First-principles data

When Rb2PuTa3O12 [R-3m] is calculated with DFT-HSE06, the theoretical E_gap is 2.4 eV.